First-principles data

orthorhombic lead dioxide (space group Pnma, orthorhombic), substitutional Sn on the Pb site, 1/8 substitution by hybrid DFT (HSE06) (remark: doubtful: it includes the strain energy of another functional's geometry) → substitutional energy -2.44 eV
tetragonal Ni2 Si2 Zr1 (space group I4/mmm, tetragonal), substitutional Cu on the Ni site, 1/10 substitution by DFT-LDA (remark: doubtful: it includes the strain energy of another functional's geometry) → substitutional energy 0.76 eV
tetragonal beryllium oxide (space group P4₂/mnm, tetragonal), substitutional Rh on the Be site, 1/16 substitution by hybrid DFT (HSE06) → substitutional energy 8.18 eV
Rb2Sb2SSe3 (space group P1), K substituting for Rb (next to 1 S and 5 Se), 1 in 8 by DFT (r2SCAN) → substitutional energy 0.00 eV
Ba3ScSn2O9 (space group P-3m1), S substituting for O (next to 2 Sn), 1 in 18 by hybrid DFT (HSE06) → substitutional energy 2.49 eV
cubic K3Bi (space group Fm-3m), Se substituting for Bi, 1 in 8 by DFT (PBEsol) (remark: doubtful) → substitutional energy -0.83 eV
orthorhombic Bi1 In2 Se4 (space group Imma, orthorhombic), substitutional Ge on the In site (6-fold site), 1/8 substitution by r²SCAN+rVV10+SOC (remark: doubtful: it includes the strain energy of another functional's geometry) → substitutional energy 0.80 eV
2H delafossite copper aluminum oxide, substitutional Ti on the Al site, 1/18 substitution by r²SCAN+rVV10 (remark: doubtful: the run may have ended in a false, metastable or unconverged electronic or spin state) → substitutional energy 1.42 eV
monoclinic Al5 As1 Ga3 N7 (space group Cm, monoclinic), substitutional Mg on the Ga site (site 1 of 3), 1/6 substitution by DFT (PBEsol) → substitutional energy -0.74 eV
monoclinic arsenic telluride, substitutional S on the As site (3-fold site), 1/12 substitution by DFT-LDA (remark: doubtful: it includes the strain energy of another functional's geometry) → substitutional energy 0.70 eV
MnAl12 (space group Im-3), Pb substituting for Mn, 1 in 4 by OFR2 (remark: doubtful: it includes the strain energy of another functional's geometry) → substitutional energy 4.89 eV
orthorhombic Fr1 H5 Rb4 (space group Immm, orthorhombic), substitutional O on the H site (site 1 of 3), 1/15 substitution by hybrid DFT (HSE06) → substitutional energy -1.10 eV
monoclinic ordered InSe₀.₁₂₅S₀.₈₇₅ (space group Pm, monoclinic), substitutional Br on the S site (site 1 of 7), 1/14 substitution by AM05 (remark: doubtful: it includes the strain energy of another functional's geometry) → substitutional energy 0.55 eV
zeta′-Au₅Sn, substitutional Ni on the Sn site, 1/4 substitution by DFT (r2SCAN) (remark: doubtful) → substitutional energy 0.81 eV
monoclinic ordered Sn₀.₁₈₇₅Si₀.₈₁₂₅ (space group Cm, monoclinic), substitutional As on the Si site (site 5 of 13), 1/26 substitution by MACE-MPA-0 (machine-learned potential) → substitutional energy 0.14 eV
orthorhombic Cl4 Li2 Mg1 (space group Cmmm, orthorhombic), substitutional Sb on the Mg site, 1/4 substitution by DFT (PBEsol) → substitutional energy 5.25 eV
Ca2Bi2Se5 (space group P-3m1), Cd substituting for Bi, 1 in 8 by OFR2 (remark: doubtful: it includes the strain energy of another functional's geometry) → substitutional energy 0.67 eV
orthorhombic Ba1 Cu1 La1 S3 (space group Pnma, orthorhombic), substitutional Cd on the Cu site, 1/8 substitution by optPBE-vdW (remark: doubtful: it includes the strain energy of another functional's geometry) → substitutional energy 1.21 eV
tetragonal Mn1 Nb2 Ta2 (space group I4/mmm, tetragonal), substitutional W on the Ta site, 1/10 substitution by PET-OMAD-S (machine-learned potential) → substitutional energy 0.39 eV
Ta8V (space group I4/mmm), Sc substituting for Ta (14-fold site), 1 in 24 by DFT (PBEsol) (remark: doubtful) → substitutional energy 0.81 eV
Pb2SSe (space group Pm), N substituting for S (site 2 of 3), 1 in 6 by DFT (PBEsol) (remark: doubtful) → substitutional energy 3.43 eV
Ti3ZnCN (space group P-3m1), Se substituting for C, 1 in 8 by hybrid DFT (HSE06) → substitutional energy 2.45 eV
tetragonal Br5 Cs2 Mo1 O1 (space group I4mm, tetragonal), substitutional F on the O site, 1/4 substitution by r²SCAN+rVV10 → substitutional energy -0.53 eV
monoclinic Pb5 S2 Se1 Te2 (space group C2, monoclinic), substitutional Br on the S site (site 1 of 2), 1/6 substitution by DFT (PBEsol) → substitutional energy -0.18 eV